DFT results

- Ag3SbS2Te2 (C2): DFT-r2SCAN cell volume per atom 28.2 Å^3/atom
- ordered Mg0.25Cd0.25Zn0.5O (Amm2, No. 38): SCAN computed bandgap 1.09 eV
- ScNbSi (P4/nmm): DFT-r2SCAN unit-cell parameter a 3.898 angstrom, c lattice constant 7.343 angstrom, density 4.940 g cm⁻³, mean NN distance 2.764 angstrom, average distance from Nb to its 8 nearest neighbors 2.741 angstrom
- LiPbSb (P4/nmm): DFT-PBEsol c33 68.38 GPa, c44 22.28 GPa, Poisson's ratio (Voigt–Reuss–Hill average) 0.228, isotropic aggregate VP 3.243 km/s, shear sound speed (polycrystalline) 1.925 km/s, θD from elastic constants 217.1 K